Computed values

rev-vdW-DF2 run on hydroxylated m-HfO₂(1̄11) surface (OH coverage: 2.3 nm⁻² terminal, 2.3 nm⁻² bridging), band of the O-H stretch of OH bonded to two Hf (3 modes per cell) at the reacting site before the step O-H* + O-Hf(OH)3* → (O)2Hf(OH)2* + H2O (earlier: HfCl4 binds at O-H and loses Cl as HCl, then H2O replaces the grafted group's Cl with OH, releasing HCl (three times)), lateral cell size 1.3 nm² finished: mean bond length ⟨r⟩ of the stretching bonds = 0.976 Å
r2SCAN run on bixbyite indium oxide, defect pair of a substitutional Ga impurity at the In site and a substitutional C impurity at the O site, energetically preferred configuration in each charge state (remark: not checked against measurements) finished: (+3/+2) CTL above the VBM = 1.46 eV, dε(+3/+2)/dP, referenced to the VBM = -15 meV/GPa, pressure dependence of the (+3/+2) level depth below E_C, d(E_C − E_T)/dP = 49 meV/GPa
PBEsol on HSE06 geometries run on ZrSiO4 (I41/amd), vacancy of O next to interstitial H, charge -2, spin 1/2, about C1 symmetry, nucleus: O with 1 Si at 1.62 Å and 2 Zr at 2.19 to 2.21 Å, 3.71 Å from the atom with the most spin finished: ¹⁷O hyperfine coupling (A_xx + A_yy + A_zz)/3 = -5.28 MHz, ¹⁷O anisotropic HFCC A_aniso (A∥ = A_iso + 2A_aniso) = -2.07 MHz, ¹⁷O quadrupolar coupling constant C_Q = -2.51 MHz, spin density integrated over the atom's Voronoi cell = 0.036 electrons
harmonic transition-state theory on RPBE//rev-vdW-DF2 run on dissociative step O₂* → 2 O* on the Ru(0001) slab precovered to 1.3 hfac nm⁻², 1.59 nm² cell, hfac: hexafluoroacetylacetonate (remark: any barrier to entering the layer is left out; no saddle was found on the path) finished: common logarithm of the reaction probability per surface collision from the gas phase at 300 °C, layer blocking not included = 0.0
LDA run on anti-aligned CdCl₂ bilayer in the AbC AcB registry, site order: bottom to top, uppercase = anion (remark: not checked against measurements) finished: van der Waals gap (distance between facing atomic planes) = 2.842 Å, potential step (top vacuum minus bottom vacuum) = -8.5 mV, interlayer shear mode frequency in the rigid-layer approximation = 16.7 1/cm, out-of-plane rigid-layer mode frequency = 32.2 1/cm, site-averaged interlayer electrostatic potential difference φ_upper − φ_lower = -7.5 mV
PBEsol ΔSCF on r2SCAN+rVV10 geometries run on ZnO(101̄0) (wurtzite, clean surface), F atom (in F5W; bonded to W; F-W 1.87 Å) of the adsorbed product of the step WF6 → WF5* + F*, surface coverage 0.75 nm⁻² (remark: its lab check passed, but had no case like this; the product may have lower forms; less sure, as electrons probably drifted into a level that the hole pulls down) finished: F 1s core ionization energy (relative to the vacuum level of the surface with no adsorbate, calibrated using one experimental peak) = 690.16 eV
r2SCAN run on In-Ga-Zn oxide (amorphous, 2:1:2 metal atomic ratio), O atom (bonded to 2 In, 1 Ga and 1 Zn; 3.63 Å from the defect) at interstitial H (charge -1; as a hydroxyl; nearest metals Zn at 2.4 Å, In at 2.5 Å, Zn at 2.6 Å, Zn at 3.0 Å and In at 3.0 Å) (remark: such values missed their lab check; a learned potential made the glass; it may ionize in a larger cell; metals trap two of the electrons, and in HSE06 such forms are almost never as stable as charge +1; includes a lasting rearrangement of the glass) finished: ¹⁷O NMR quadrupolar coupling parameter C_Q = 2.57 MHz, quadrupolar asymmetry parameter η_Q = 0.58
HSE06 on r2SCAN+rVV10 geometries run on yttrium-doped bulk AlN in the graphite-like hexagonal phase (sheets held planar, 25% doping on a cation basis, dopants filling neighboring sheets one by one), fully relaxed Al₃₆Y₁₂N₄₈ supercell (remark: this method missed its lab check) finished: computed band gap E_g (counting any defect levels) = 2.6 eV
HSE06 at r2SCAN's lattice run on zinc-blende CdTe (F-43m), Ag on Cd's site next to P on Te's site, charge -1, C3v symmetry, local vibrational mode: the 2nd highest of 2 finished: harmonic vibrational frequency (64-site supercell, single k-point) = 208 1/cm
r2SCAN run on amorphous oxide of Ga and Zn in the atomic ratio 1:2, O atom (bonded to 2 Ga and 1 Zn; to 2 Ga and 2 Zn without the defect; 1.22 Å from the defect) at an O vacancy with one H 2.1 Å away (charge +1; as H on metal; the missing O was bonded to 3 Ga; the metals nearest to the vacant site are Ga at 1.9 Å, Ga at 2.2 Å, Ga at 2.4 Å, Zn at 2.6 Å and Zn at 2.7 Å) (remark: such values missed their lab check; a learned potential made the glass) finished: ¹⁷O NMR quadrupolar coupling parameter C_Q = 4.86 MHz, quadrupolar asymmetry parameter η_Q = 0.60
LDA on r2SCAN+rVV10 geometries run on polar Pca2_1 Hf₀.₅Zr₀.₅O₂(001) slab between the Ti faces of two TiN(111) electrodes shorted together, 8 cation planes thick, ordered alloy, rock-salt TiN strained to fit the film, abrupt single-domain model, polarization counted from cubic fluorite, with Ru in place of the metal of the electrode's first plane at its top interface (remark: not checked against measurements; such voltages were far off in lab checks, mostly with the wrong sign) finished: built-in bias V_bi (TE minus BE electron barrier, D = 0) = 1.06 V
DD-r2SCAN run on 4H-silicon carbide (#186), defect pair of a missing Si atom and a substitutional vanadium impurity at the Si site, energetically preferred configuration in each charge state (remark: the spin is unsure; not checked against measurements) finished: algebraically smallest eigenvalue of P_ij, the elastic dipole tensor, in the -3 charge state with E_F at the valence-band edge (positive if the crystal expands) = 7.0 eV, intermediate principal value of the force dipole tensor (elastic dipole, positive for dilation of the crystal) in the -3 charge state, E_F at the valence band top = 11.3 eV, largest principal value of the elastic dipole tensor in charge state -3 with the Fermi level at the VBM (positive for lattice expansion) = 14.1 eV
r2SCAN run on amorphous oxide of In and Zn in the atomic ratio 2:1, O atom (bonded to 2 In and 1 Zn; 3.03 Å from the defect) at interstitial H (charge -1; as H on metal; nearest metals Zn at 1.6 Å, Zn at 2.4 Å, In at 2.7 Å, In at 3.3 Å and In at 3.4 Å) (remark: not checked against measurements; a learned potential made the glass; usually not the lowest form at this charge; without the cell's charged background, about 0.2 eV higher per unit of positive charge; with the core hole its sign may differ) finished: O 1s XPS binding energy shift (initial-state approximation) referenced to the mean of all O sites in the defect-free film = -0.49 eV, initial-state oxygen 1s core-electron binding energy minus that of the same atom without the defect = -0.27 eV
PBEsol ΔSCF on r2SCAN+rVV10 geometries run on bare TiN(100), F atom (in F5W; bonded to W) of the adsorbed product of the step WF6 → WF5* + F*, coverage 0.86 per nm² (remark: not checked against measurements; the program warned about the relaxation's electronic state; the product may have lower forms) finished: F 1s binding energy shift relative to F bonded to W in gas-phase WF₆ (work function of the adsorbate-free surface added) = -6.21 eV
optB88-vdW//rev-vdW-DF2 run on Ti(N(CH3)2)2Cl2 adsorbed on Si-terminated C54-TiSi2(111) precovered with 8.8 Si per nm², simulation cell of 1.82 nm² in the surface plane (remark: the same calculation in rev-vdW-DF2 missed its lab check on clean surfaces; the search may have missed a lower arrangement of the layer) finished: chemisorption or physisorption energy (negative if bound) = -1.02 eV
LAK on r2SCAN geometries run on amorphous InGaZnO4, O atom (bonded to 1 In, 2 Ga and 1 Zn; 3.33 Å from the defect) at an O vacancy with one H 3.5 Å away (charge -1; as H on metal; the missing O was bonded to 3 In and 1 Ga; the metals nearest to the vacant site are In at 1.6 Å, In at 1.8 Å, In at 2.2 Å, Zn at 3.5 Å and Ga at 3.6 Å) (remark: such values missed their lab check; a learned potential made the glass; metals trap two of the electrons, and in HSE06 such forms are almost never as stable as charge +1) finished: ¹⁷O NMR quadrupolar coupling parameter C_Q = 3.32 MHz
r2SCAN run on polar o-HfO₂ with 6.25% of the cations replaced by Pr and 1.56% of the O sites left vacant as compensation, all stresses relaxed to zero, one SQS model Hf₃₀Pr₂O₆₃, homogeneous (not domain-wall) switching with polar and spacer layers swapped (remark: not checked against measurements) finished: reaction energy of polarization switching, E_final − E_initial, without dopant rearrangement = 24.4 meV per formula unit, ferroelectric polarization P_s along c, half of the total reversal 2P_s = 45.5 μC/cm2
ωB97M-V/C-PCM//B3LYP-D4 run on the aqueous cleavage of the Ti-N bond of Ti(NH2)3-NHTi(NH2)3 (a cluster model of a nitrogen-rich nitride of Ti) by HF with H3O⁺, 3 further explicit waters, etchant at 1 mol/L, its parts already together, a path on which the metal first binds the new group (remark: this method missed its lab check; includes the metal's uptake of water; the metal may hold too few waters; forms with a further bridge, which can be much lower, were left out) finished: ΔG of the intermediate vs. separated reactants (bond intact, new ligand other than H2O on the metal, 25 °C) = -576.1 kJ mol⁻¹, G_rel(TS2) at 25 °C (Ti–N bond rupture, isolated reactants = 0) = -524.5 kJ mol⁻¹
HSE06 on r2SCAN+rVV10 geometries run on layered hexagonal Al₀.₇₅Sc₀.₂₅N held planar, containing substitutional oxygen on 6.25% of anion sites compensated by vacancies on 2.08% of cation sites, lattice-matched in plane to wurtzite (0001), biaxially strained by 0%, one SQS supercell (Al₃₅Sc₁₂N₄₅O₃) (remark: not checked against measurements) finished: highest occupied eigenvalue with the wurtzite film's set to zero (anion alignment) = 1.16 eV, conduction-band edge referenced to that of the wurtzite film, with anion-site alignment = -0.39 eV
r2SCAN run on In-Ga-Zn oxide (amorphous, 4:2:3 metal atomic ratio), Zn atom (bonded to 4 O; 3.68 Å from the defect) at an O vacancy holding one H (charge -1; as H on metal; the missing O was bonded to 1 In, 1 Ga and 1 Zn; nearest metals Ga at 1.8 Å, Zn at 2.5 Å, In at 2.6 Å, Zn at 3.0 Å and In at 3.5 Å) (remark: not checked against measurements; a learned potential made the glass; it may ionize in a larger cell; metals trap two of the electrons, and in HSE06 such forms are almost never as stable as charge +1; without the cell's charged background, about 0.2 eV higher per unit of positive charge; with the core hole its sign may differ) finished: Zn 1s XPS binding energy shift (initial-state approximation) referenced to the mean of all Zn sites in the defect-free film = -0.33 eV, initial-state zinc 1s core-electron binding energy minus that of the same atom without the defect = -0.05 eV
r2SCAN run on In-Ga-Zn oxide (amorphous, 1:3:2 metal atomic ratio), Ga atom (bonded to 4 O; to 5 O without the defect; 1.99 Å from the defect) at an O vacancy (charge +2; the missing O was bonded to 1 In, 1 Ga and 2 Zn; nearest metals Ga at 2.0 Å, Zn at 2.1 Å, Zn at 2.5 Å, In at 2.7 Å and Ga at 3.5 Å) (remark: such values missed their lab check; a learned potential made the glass; includes a lasting rearrangement of the glass) finished: ⁷¹Ga QCC (C_Q) = -17.4 MHz, quadrupolar asymmetry parameter η_Q = 0.42
PBEsol + non-self-consistent spin-orbit coupling on rescaled r2SCAN geometries run on Ta2N (P-3m1), free-standing 2.45 nm thick (0001) film, 15 atomic layers, both faces Ta-terminated and cut 1.26 Å above the next N layer, 300 K, current along [1-100] (remark: not checked against measurements) finished: ballistic-limit G/W (chemical potential shift Δμ = -0.2 eV) = 19.8 G₀/nm, ballistic-limit G/W (chemical potential shift Δμ = -0.1 eV) = 18.2 G₀/nm, ballistic-limit G/W (chemical potential shift Δμ = +0.1 eV) = 16.3 G₀/nm, ballistic-limit G/W (chemical potential shift Δμ = +0.2 eV) = 16.2 G₀/nm
RPBE//rev-vdW-DF2 run on reaction 5 Ti(N(CH3)2)2Cl2(g) + 3 SiCl4(g) + 6 H2(g) → Ti5Si3(s) + 10 CH3NCH2(g) + 22 HCl(g) (remark: this method missed its lab check, putting depositions too far uphill) finished: ΔE_elec of reaction = 30.20 eV, thermodynamic driving force as ΔG of reaction at 200 °C, each gas at 1 bar = 16.18 eV, thermodynamic driving force as ΔG of reaction at 300 °C, each gas at 1 bar = 13.63 eV, thermodynamic driving force as ΔG of reaction at 400 °C, each gas at 1 bar = 11.07 eV
HSE06 run on corundum (alumina), defect pair of a substitutional Si impurity at the Al site and a substitutional La impurity at the Al site, charge 0, spin 1/2, about C1 symmetry, nucleus: O with 3 Al at 1.81 to 2.01 Å, 2.35 Å from the atom with the most spin (remark: this charge is never the stable one) finished: principal component of A(¹⁷O) with the smallest absolute value = -89.8 MHz, intermediate-magnitude principal value of the ¹⁷O hyperfine tensor = -90.0 MHz, largest-magnitude principal value of the ¹⁷O hyperfine tensor = -128 MHz, core-polarization contribution to the ¹⁷O isotropic hyperfine coupling constant = 8.82 MHz